When K2MoS3 (space group P321) is calculated with r²SCAN, the calculated band-gap energy is 0.35 eV.

When orthorhombic LiBeCl3 (space group C222_1) is calculated with DD-r2SCANH, the calculated band-gap energy is 9.88 eV.

We ran an optimally tuned hybrid with spin-orbit coupling on Th2O3Se (space group P4/nmm) and found that its calculated band-gap energy is 2.33 eV.

We ran r²SCAN on tetragonal Ca3AuTl (space group I4mm) and found that its calculated band-gap energy is 0.00 eV.

When calcite CaCO3 is calculated with r²SCAN, the calculated band-gap energy is 5.80 eV.

When trigonal MgAl2Si2 (space group P-3m1) is calculated with r²SCAN, the calculated band-gap energy is 0.00 eV.

We ran QSGW on RbHSO4 (space group P1) and found that its calculated band-gap energy is 10.83 eV.

We ran HSE on tetragonal NaInF4 (space group I4_1/amd) and found that its calculated band-gap energy is 5.91 eV.